With r2SCAN meta-GGA, we obtain for In at a Σ = 13 (431)[-111] symmetric tilt GB in body-centred cubic Mo (solute on the Mo site 3.5 Å away from the interface plane, boundary area of 1.01 nm² per solute atom) (remark: this method missed its lab check) an energy change on moving the solute from a substitutional site in bulk Mo to the segregation site of 0.03 eV.